DFT results

According to DFT-HSE06, P-site Sn (Sn_{P}) in zinc-blende GaP (ground-state structure at each charge state q) (remark: not checked against measurements) has a lowest principal value of the force dipole tensor at defect charge q = 0 (positive when it dilates the crystal) of 4.7 eV, a second-largest principal component of the elastic dipole tensor for charge state 0 (positive if the defect expands the lattice) of 10.7 eV and a highest principal component of the elastic dipole tensor, P_max (charge state 0, positive for expansion of the host) of 10.7 eV.

According to DFT-r2SCAN, Be in solid solution in Nb (Im3̄m) (remark: this method missed its lab check) has an equilibrium activation energy for diffusion by the interstitial mechanism, relative to its most stable site of 1.62 eV.